GaSiAsS in P-6m2 by r2SCAN+rVV10, averaged at 300 K => mean hole effective mass mh* 0.44 m₀
Hg2WO4 in C2/c by r2SCAN, averaged at 300 K => mean hole effective mass mh* 0.72 m₀
Tl2Ge2Se5 in C2/c by r2SCAN+rVV10, averaged at 300 K => mean hole effective mass mh* 1.34 m₀
AuAgBa3O5 in C2/c by r2SCAN, averaged at 300 K => mean hole effective mass mh* 0.94 m₀
ZnLu2S4 in Fd-3m by a calculation of effective masses (r2SCAN on HSE06's structure, without spin-orbit coupling) => mean hole effective mass mh* 0.89 m₀, m*_DOS,e 0.26 m₀, electron effective mass in the lightest direction 0.27 m₀, heaviest principal electron mass 0.27 m₀, CB to CB+1 separation ΔE at the CBM k-point 1.47 eV, hole density-of-states effective mass 2.05 m₀
CsLaNb2O7 in P4/mmm by a calculation of effective masses (r2SCAN on HSE06's structure, without spin-orbit coupling) => mean hole effective mass mh* 3.06 m₀, m*_DOS,e 1.37 m₀, electron effective mass in the lightest direction 0.38 m₀, CB to CB+1 separation ΔE at the CBM k-point 0.05 eV, hole density-of-states effective mass 6.05 m₀, hole effective mass in the lightest direction 2.05 m₀
Ga2SiO5 in Pnnm by r2SCAN, averaged at 300 K => mean hole effective mass mh* 5.61 m₀
PdSeBr2 in P-1 by r2SCAN+rVV10, averaged at 300 K => mean hole effective mass mh* 1.28 m₀
In2Mg3O6 in C2/m by a calculation of effective masses (r2SCAN on HSE06's structure, without spin-orbit coupling) => mean hole effective mass mh* 2.51 m₀, m*_DOS,e 0.31 m₀, electron effective mass in the lightest direction 0.28 m₀, heaviest principal electron mass 0.33 m₀, CB to CB+1 separation ΔE at the CBM k-point 4.41 eV, hole density-of-states effective mass 4.31 m₀
Ba2ScSbO6 in Fm-3m by a calculation of effective masses (r2SCAN on HSE06's structure, without spin-orbit coupling) => mean hole effective mass mh* 2.00 m₀, m*_DOS,e 1.22 m₀, electron effective mass in the lightest direction 0.60 m₀, heaviest principal electron mass 0.60 m₀, CB to CB+1 separation ΔE at the CBM k-point 1.04 eV, hole density-of-states effective mass 6.73 m₀
CuMn2Sr2As3 in P6_3/mmc by r2SCAN, averaged at 300 K => mean hole effective mass mh* 0.34 m₀
CaMg5SbAs3 in P3m1 by r2SCAN, averaged at 300 K => mean hole effective mass mh* 0.72 m₀